Task: estimate the r2SCAN+rVV10 result for triclinic Ag$_4$Hg$_3$Sn$_2$Se$_9$ [P1, triclinic].
Answer: formation energy per atom -0.26 eV/atom

Q: What does r2SCAN give for Cd5TeS4 [I-4m2]?
A: The calculated density is 5.01 g/cm^3, the energy above the convex hull of competing phases is 24 meV atom⁻¹ and the cohesive energy of the solid is 2.67 eV/atom.

Q: What does r2SCAN+rVV10 give for the (001) surface of monoclinic Sr$_2$BeO$_3$ [C2/c, monoclinic]?
A: The surface formation energy is 0.80 J m⁻².

Q: What does DD-RSH-CAM with spin-orbit coupling give for monoclinic C$_6$Te$_2$F$_{12}$ [P2$_1$/c, monoclinic]?
A: The calculated bandgap energy is 4.98 eV.

Task: estimate the HSE06 result for tetragonal Cu$_2$InGaS$_4$ [I$\bar{4}$2m, tetragonal].
Answer: average volume per atom 20.2 Å³ per atom

Q: What does r2SCAN give for tetragonal La$_4$Pb$_2$C [I4/mmm, tetragonal]?
A: The calculated density is 7.25 g/cm^3, the energy above the convex hull of competing phases is 35 meV atom⁻¹, the cohesive energy of the solid is 4.78 eV/atom and the DOS at the Fermi level is 0.12 per eV per atom.

Q: What does HSEsol give for monoclinic Be$_2$Sn$_2$AsP$_3$ [C2, monoclinic]?
A: The calculated bandgap energy is 1.39 eV.

Q: What does PBEsol give for orthorhombic Y$_3$Ag$_3$Ga$_8$ [Immm, orthorhombic]?
A: The calculated density is 7.44 g/cm^3, the energy above the convex hull of competing phases is -7 meV atom⁻¹ and the DOS at the Fermi level is 0.21 per eV per atom.